Simulation summary

Na₃Sr₃La₃OF₁₇ (P1) by r2SCAN -> highest spin moment of any atom 0.904 μ_B
Zr₃Fe (P4/mmm), (110) slab, t_film = 9.0 Å by r2SCAN (remark: doubtful) -> highest spin moment of any atom 1.762 μ_B